DFT results

PET-OMAD-S (machine-learned potential) run on tetragonal C3Hf2NZr2 in I4/mmm, tetragonal finished: bulk modulus B0 = 228 GPa
PBE run on HfLiGa in P-6m2, (11-20) surface, 6.6 Å film finished: mean nearest-neighbor separation = 2.632 Å, slab thickness d between the centres of the outermost atoms = 5.188 Å, min. internuclear distance = 2.447 Å
PBEsol run on (110) tetragonal Al2CoCu surface in P4/mmm, tetragonal, 6.0 Å slab finished: γ_surf = 1.80 J/m^2
PBE run on W2MoSi6 in Fmmm finished: softest optical mode frequency at q = 0 (negative if unstable) = 136.0 cm^-1
PBE run on zinc-blende indium(III) arsenide, selenium replacing arsenic, substitution level 1/16 finished: ΔE_sub = -0.08 eV
SCAN run on rock-salt CsCl in Fm-3m, (001) surface, 13.8 Å film finished: theoretical lowest direct bandgap = 5.389 eV; vs measured: bulk CsCl (CsCl type, Pm-3m): band gap 8.3 eV (mostly low-temperature values)
PBEsol run on (11-20) rhombohedral GeSb2Se4 surface in R-3m, rhombohedral, 9.7 Å slab finished: theoretical VBM–CBM gap = 0.00 eV
PBEsol run on FePtSi2 in P21, (001) surface, 4.7 Å film (remark: doubtful) finished: electron affinity χ = 5.07 eV
PBE+D3(BJ) run on monoclinic AlGaInSSe2 in Cm, monoclinic finished: calculated density = 4.454 g/cm^3, mean nearest-neighbor separation = 2.429 Å, a-axis lattice constant = 19.50 Å, b-axis length = 3.764 Å, unit-cell edge length c = 9.214 Å, interaxial angle β in the conventional cell = 117.7 deg
PW91 run on (0001) trigonal Bi2CaMg2 surface in P-3m1, trigonal, 15.2 Å slab finished: electron affinity χ = 2.92 eV
AM05 run on (100) tetragonal magnesia surface in P4_2/mnm, tetragonal, 8.3 Å slab finished: valence band maximum below the vacuum level = 5.21 eV; vs measured: MgO (rock-salt, Fm-3m): ionisation energy 6.7 eV ((100) face)
r²SCAN+D3(BJ)-ATM run on monoclinic MoNbReS6 in Cm, monoclinic finished: bulk modulus B0 = 54 GPa